{"compound": "amorphous In-Ga-Zn-O (In:Ga:Zn = 1:3:6)", "system": "O atom (bonded to 1 In, 1 Ga and 1 Zn; to 1 In, 1 Ga and 2 Zn without the defect; 2.74 Å from the defect) at interstitial H (charge -1; as a hydroxyl; nearest metals Ga at 2.3 Å, Zn at 2.4 Å, Zn at 2.7 Å, Zn at 2.8 Å and In at 3.0 Å)", "method": "HSE06 on r²SCAN geometries", "remark": "such values missed their lab check; a learned potential made the glass; metals trap two of the electrons, and in HSE06 such forms are almost never as stable as charge +1; the sign means little, as η is near 1", "¹⁷O quadrupolar coupling constant C_Q [MHz]": 3.54}
{"compound": "amorphous In-Ga-Zn oxide (In:Ga:Zn = 4:2:3)", "system": "O atom (bonded to 2 Ga and 1 Zn; to 1 In, 2 Ga and 1 Zn without the defect; 2.89 Å from the defect) at interstitial H (charge +1; as a hydroxyl; nearest metals Zn at 2.3 Å, In at 2.4 Å, Ga at 2.5 Å, Zn at 2.7 Å and In at 3.0 Å)", "method": "HSE06 on r²SCAN geometries", "remark": "such values missed their lab check; a learned potential made the glass; includes a lasting rearrangement of the glass", "¹⁷O quadrupolar coupling constant C_Q [MHz]": 3.25}
{"compound": "amorphous In-Ga-Zn oxide (In:Ga:Zn = 2:3:1)", "system": "O atom (bonded to 1 In, 2 Ga and 1 Zn; 3.09 Å from the defect) at interstitial H (charge +1; as a hydroxyl; nearest metals Ga at 2.6 Å, Zn at 2.6 Å, Ga at 2.6 Å, Ga at 2.9 Å and Ga at 3.3 Å)", "method": "r2SCAN", "remark": "such values missed their lab check; a learned potential made the glass", "¹⁷O quadrupolar coupling constant C_Q [MHz]": -2.63, "EFG tensor asymmetry": 0.84}
{"compound": "amorphous In-Ga-Zn-O (In:Ga:Zn = 2:1:1)", "system": "O atom (bonded to 2 In, 1 Ga and 1 Zn at 1.94 to 2.25 Å), undefected host, quenched structure no. 6", "method": "LAK on r²SCAN geometries", "remark": "such values missed their lab check; a learned potential made the glass; the sign means little, as η is near 1", "¹⁷O quadrupolar coupling constant C_Q [MHz]": 1.95}
{"compound": "amorphous In-Ga-Zn-O (In:Ga:Zn = 5:1:6)", "system": "O atom (bonded to 2 In, 1 Ga and 1 Zn; 3.26 Å from the defect) at an O vacancy (charge +2; the missing O was bonded to 1 In and 3 Zn; nearest metals Zn at 2.0 Å, In at 2.3 Å, Zn at 2.4 Å, Zn at 2.5 Å and In at 3.6 Å)", "method": "r2SCAN", "remark": "such values missed their lab check; a learned potential made the glass", "¹⁷O quadrupolar coupling constant C_Q [MHz]": 2.32, "EFG tensor asymmetry": 0.54}
{"compound": "amorphous In-Ga-Zn-O (In:Ga:Zn = 1:1:4)", "system": "O atom (bonded to 1 In and 2 Zn at 1.86 to 2.08 Å), undefected host, quenched structure no. 4", "method": "HSE06 on r²SCAN geometries", "remark": "such values missed their lab check; a learned potential made the glass", "¹⁷O quadrupolar coupling constant C_Q [MHz]": 5.03}
{"compound": "amorphous In-Ga-O with In:Ga = 3:1", "system": "O atom (bonded to 2 In and 1 Ga; 3.24 Å from the defect) at an O vacancy (charge +2; the missing O was bonded to 3 In; nearest metals In at 2.3 Å, In at 2.5 Å, In at 2.6 Å, In at 2.6 Å and Ga at 3.5 Å)", "method": "r2SCAN", "remark": "such values missed their lab check; a learned potential made the glass", "¹⁷O quadrupolar coupling constant C_Q [MHz]": 5.44, "EFG tensor asymmetry": 0.40}
{"compound": "amorphous In-Ga-Zn oxide (In:Ga:Zn = 2:1:3)", "system": "O atom (bonded to 1 Ga and 2 Zn; 2.79 Å from the defect) at an O vacancy holding two H (charge +2; as one H on metal and a hydroxyl; the missing O was bonded to 1 In and 3 Zn; nearest metals Zn at 1.7 Å, Zn at 2.2 Å, Zn at 2.2 Å, In at 2.5 Å and Zn at 3.0 Å)", "method": "HSE06 on r²SCAN geometries", "remark": "such values missed their lab check; a learned potential made the glass", "¹⁷O quadrupolar coupling constant C_Q [MHz]": -3.84}
{"compound": "amorphous In-Ga-Zn-O (In:Ga:Zn = 3:1:1)", "system": "O atom (bonded to 1 Ga and 2 Zn; 3.11 Å from the defect) at an O vacancy (charge 0; the missing O was bonded to 2 In and 1 Zn; nearest metals In at 1.3 Å, In at 2.2 Å, Zn at 2.8 Å, Ga at 3.2 Å and In at 3.5 Å)", "method": "LAK on r²SCAN geometries", "remark": "such values missed their lab check; a learned potential made the glass; includes a lasting rearrangement of the glass", "¹⁷O quadrupolar coupling constant C_Q [MHz]": 4.03}
{"compound": "amorphous Ga-Zn-O with Ga:Zn = 5:1", "system": "O atom (bonded to 3 Ga at 1.86 to 1.87 Å), undefected host, quenched structure no. 2", "method": "r²SCAN with semicore states", "remark": "such values missed their lab check; a learned potential made the glass", "¹⁷O quadrupolar coupling constant C_Q [MHz]": 5.61}
{"compound": "amorphous In-Ga-Zn-O (In:Ga:Zn = 2:1:2)", "system": "O atom (bonded to 2 In, 1 Ga and 1 Zn at 1.85 to 2.31 Å), undefected host, quenched structure no. 2", "method": "r2SCAN", "remark": "such values missed their lab check; a learned potential made the glass", "¹⁷O quadrupolar coupling constant C_Q [MHz]": 2.77, "EFG tensor asymmetry": 0.76}
{"compound": "low-density amorphous InGaZnO4 (5.24 g/cm³)", "system": "O atom (bonded to 1 In, 1 Ga and 1 Zn; to 1 In, 1 Ga and 2 Zn without the defect; 2.91 Å from the defect) at an O vacancy holding one H (charge +1; as H on metal; the missing O was bonded to 2 Ga and 2 Zn; nearest metals Ga at 1.8 Å, Ga at 1.9 Å, Zn at 2.6 Å, Zn at 3.3 Å and Zn at 3.6 Å)", "method": "r2SCAN", "remark": "such values missed their lab check; a learned potential made the glass", "¹⁷O quadrupolar coupling constant C_Q [MHz]": 3.98, "EFG tensor asymmetry": 0.49}
{"compound": "amorphous In-Ga-Zn-O (In:Ga:Zn = 1:1:2)", "system": "O atom (bonded to 1 In, 1 Ga and 1 Zn; 2.80 Å from the defect) at an O vacancy (charge 0; the missing O was bonded to 1 Ga and 3 Zn; nearest metals Ga at 1.4 Å, Zn at 1.7 Å, Zn at 2.0 Å, Zn at 2.2 Å and In at 2.9 Å)", "method": "LAK on r²SCAN geometries", "remark": "such values missed their lab check; a learned potential made the glass", "¹⁷O quadrupolar coupling constant C_Q [MHz]": 4.42}
{"compound": "amorphous In-Ga-O with In:Ga = 1:1", "system": "O atom (bonded to 2 In and 2 Ga at 1.88 to 2.23 Å), undefected host, quenched structure no. 2", "method": "r²SCAN with semicore states", "remark": "such values missed their lab check; a learned potential made the glass", "¹⁷O quadrupolar coupling constant C_Q [MHz]": -1.84}
{"compound": "amorphous In-Ga-Zn-O (In:Ga:Zn = 5:1:3)", "system": "O atom (bonded to 3 In; 2.92 Å from the defect) at interstitial H (charge -1; as H on metal; nearest metals In at 1.8 Å, In at 2.3 Å, In at 2.4 Å, Zn at 2.7 Å and In at 3.4 Å)", "method": "HSE06 on r²SCAN geometries", "remark": "such values missed their lab check; a learned potential made the glass; usually not the lowest form at this charge; includes a lasting rearrangement of the glass", "¹⁷O quadrupolar coupling constant C_Q [MHz]": 5.39}
{"compound": "amorphous In2O3", "system": "O atom (bonded to 4 In at 2.12 to 2.32 Å), defect-free, quenched sample 2", "method": "r2SCAN", "remark": "such values missed their lab check; a learned potential made the glass", "¹⁷O quadrupolar coupling constant C_Q [MHz]": -1.50, "EFG tensor asymmetry": 0.53}
{"compound": "amorphous Ga-Zn-O with Ga:Zn = 1:5", "system": "O atom (bonded to 4 Zn at 1.95 to 2.00 Å), undefected host, quenched structure no. 2", "method": "HSE06 on r²SCAN geometries", "remark": "such values missed their lab check; a learned potential made the glass; the sign means little, as η is near 1", "¹⁷O quadrupolar coupling constant C_Q [MHz]": -1.85}
{"compound": "amorphous In-Ga oxide (In:Ga = 1:5)", "system": "O atom (bonded to 3 Ga at 1.89 to 1.91 Å) (the higher in coupling of 2 such), defect-free, quenched sample 1", "method": "LAK on r²SCAN geometries", "remark": "such values missed their lab check; a learned potential made the glass", "¹⁷O quadrupolar coupling constant C_Q [MHz]": 5.58}
{"compound": "amorphous In-Ga-Zn oxide (In:Ga:Zn = 2:2:1)", "system": "O atom (bonded to 1 In, 1 Ga and 2 Zn at 1.91 to 2.16 Å), defect-free, quenched sample 6", "method": "r²SCAN with semicore states", "remark": "such values missed their lab check; a learned potential made the glass", "¹⁷O quadrupolar coupling constant C_Q [MHz]": 1.89}
{"compound": "amorphous In-Ga-Zn oxide (In:Ga:Zn = 10:1:1)", "system": "O atom (bonded to 3 In; to 4 In without the defect; 1.43 Å from the defect) at interstitial H (charge +1; as a hydroxyl; nearest metals In at 2.5 Å, In at 2.6 Å, In at 2.8 Å, In at 2.9 Å and In at 2.9 Å)", "method": "HSE06 on r²SCAN geometries", "remark": "such values missed their lab check; a learned potential made the glass; the structure isn't a minimum in HSE06; includes a lasting rearrangement of the glass", "¹⁷O quadrupolar coupling constant C_Q [MHz]": -2.28}
{"compound": "am-Ga2O3", "system": "O atom (bonded to 3 Ga; 3.86 Å from the defect) at an O vacancy holding one H (charge +1; as H on metal; the missing O was bonded to 3 Ga; nearest metals Ga at 1.8 Å, Ga at 2.0 Å, Ga at 2.3 Å, Ga at 3.1 Å and Ga at 3.2 Å)", "method": "HSE06 on r²SCAN geometries", "remark": "such values missed their lab check; a learned potential made the glass", "¹⁷O quadrupolar coupling constant C_Q [MHz]": 5.09}
{"compound": "amorphous In-Ga-Zn-O (In:Ga:Zn = 4:1:1)", "system": "O atom (bonded to 3 In; 3.96 Å from the defect) at an O vacancy holding one H (charge -1; as H on metal; the missing O was bonded to 4 In; nearest metals In at 1.8 Å, In at 2.0 Å, In at 2.6 Å, In at 2.8 Å and In at 3.4 Å)", "method": "LAK on r²SCAN geometries", "remark": "such values missed their lab check; a learned potential made the glass; it may ionize in a larger cell; metals trap two of the electrons, and in HSE06 such forms are almost never as stable as charge +1", "¹⁷O quadrupolar coupling constant C_Q [MHz]": 3.90}
{"compound": "amorphous In-Zn-O with In:Zn = 2:1", "system": "O atom (bonded to 5 In at 2.23 to 2.43 Å), undefected host, quenched structure no. 2", "method": "r2SCAN", "remark": "such values missed their lab check; a learned potential made the glass", "¹⁷O quadrupolar coupling constant C_Q [MHz]": 2.91, "EFG tensor asymmetry": 0.60}
{"compound": "amorphous In-Ga oxide (In:Ga = 2:1)", "system": "O atom (bonded to 3 In; 3.61 Å from the defect) at an O vacancy holding one H (charge +1; as H on metal; the missing O was bonded to 1 In and 2 Ga; nearest metals Ga at 2.1 Å, Ga at 2.5 Å, In at 3.1 Å, Ga at 3.2 Å and Ga at 3.6 Å)", "method": "r2SCAN", "remark": "such values missed their lab check; a learned potential made the glass", "¹⁷O quadrupolar coupling constant C_Q [MHz]": 4.32, "EFG tensor asymmetry": 0.62}